DD-RSH-CAM gives As on O's site in Zn2SnO4 (P4122) (on the 8d site with 3 Zn + 1 Sn neighbours at a mean 2.04 Å) (remark: a lower state may be missing; this method missed its lab check on levels) an emission width at 300 K (hole capture at charge -1) of 0.56 eV.
DD-RSH-CAM gives a calcium substitutional on gallium in ordered Ga₀.₂₅Al₀.₇₅P (P4̄3m, #215) (an ordered alloy) (remark: not converged with the cell's size; a lower state may be missing; this method missed its lab check on levels) an emission width at 300 K (electron capture at charge 0) of 0.29 eV.
DD-RSH-CAM predicts that interstitial palladium in zinc-blende CdS (F4̄3m, #216) (remark: a lower state may be missing; this method missed its lab check on levels) has an emission width at 300 K (hole capture at charge 0) of 0.37 eV.
HSE predicts that an iron substitutional on zinc in ordered Mg₀.₁₂₅Zn₀.₈₇₅Se (F4̄3m, #216) (an ordered alloy, on the 24g site with 4 Se neighbours at a mean 2.46 Å) (remark: this method missed its lab check on levels) has an emission width at 300 K (electron capture at charge +1) of 0.29 eV.
HSE predicts that Cd on Y's site in YAl3N4 (Cm) (an ordered alloy) (remark: not checked against measurements) has an emission width at 300 K (electron capture at charge 0) of 0.52 eV.
DD-RSH-CAM predicts that a platinum substitutional on boron in zinc-blende BN has an emission width at 300 K (hole capture at charge -1) of 0.60 eV.
DD-RSH-CAM predicts that a titanium substitutional on germanium in rutile GeO₂ (P4₂/mnm, #136) (remark: not converged with the cell's size; this method missed its lab check on levels) has an emission width at 300 K (electron capture at charge +1) of 0.79 eV.
HSE predicts that Br on F's site in orthorhombic YF3 (Pnma) (on the 4c site with 3 Y + 8 F neighbours at a mean 2.63 Å) (remark: a charge may not be stable) has an emission width at 300 K (electron capture at charge +1) of 0.71 eV.
HSE predicts that a titanium substitutional on aluminum in luzonite Ga₀.₇₅Al₀.₂₅As (P4̄3m, #215) (an ordered alloy) (remark: this method missed its lab check on levels) has an emission width at 300 K (electron capture at charge +1) of 0.21 eV.
HSE gives interstitial C in wurtzite BeO (P63mc) (remark: a lower state may be missing; this method missed its lab check on levels) an emission width at 300 K (hole capture at charge -1) of 1.05 eV.
HSE predicts that a titanium substitutional on indium in ordered In₀.₅Al₀.₅P (P4̄m2, #115) (remark: this method missed its lab check on levels) has an emission width at 300 K (electron capture at charge +1) of 0.28 eV.
DD-RSH-CAM gives interstitial platinum in ordered Sc₀.₁₂₅Al₀.₈₇₅N (Cm, #8) (an ordered alloy) (remark: a lower state may be missing; not converged with the cell's size; this method missed its lab check on levels) an emission width at 300 K (electron capture at charge +1) of 0.64 eV.
DD-RSH-CAM predicts that interstitial ruthenium in rhombohedral LaAlO₃ (remark: a lower state may be missing; this method missed its lab check on levels) has an emission width at 300 K (electron capture at charge +2) of 0.72 eV.
HSE gives a silver substitutional on titanium in rhombohedral BaTiO₃ an emission width at 300 K (electron capture at charge -2) of 0.69 eV.